Calculated properties

| Formula | System | Functional | Remark | Result |
|---|---|---|---|---|
| V_O in amorphous In-Ga-Zn-O (In:Ga:Zn = 2:3:1 at. ratio) | Fermi level at the conduction band minimum, against ½O2 | HISS | a learned potential made the glass; not checked against measurements | standard deviation over samples of the formation energy at the most stable site (charge +2) 0.27 eV; standard deviation over samples of the formation energy at the most stable site (charge 0) 0.21 eV |
| interstitial H in amorphous InGaZnO4 of low density (5.53 g/cm³) | Fermi level at the conduction band minimum, against ½H2 | HSE06 (relaxed in HSE06) | a learned potential made the glass; not checked against measurements | standard deviation over samples of the formation energy at the most stable site (charge +1) 0.13 eV; standard deviation over samples of the formation energy at the most stable site (charge -1, counting only the hydride at -1) 0.25 eV |
| interstitial H in amorphous In-Ga-Zn oxide (In:Ga:Zn = 3:1:2) | Fermi level at the conduction band minimum, against ½H2 | HISS | a learned potential made the glass; not checked against measurements | standard deviation over samples of the formation energy at the most stable site (charge +1) 0.09 eV; standard deviation over samples of the formation energy at the most stable site (charge -1, counting only the hydride at -1) 0.22 eV |
| an O vacancy in amorphous In-Zn oxide (In:Zn = 5:1) | Fermi level at the conduction band minimum, against ½O2 | HISS | a learned potential made the glass; not checked against measurements | standard deviation over samples of the formation energy at the most stable site (charge +2) 0.24 eV; standard deviation over samples of the formation energy at the most stable site (charge 0) 0.34 eV |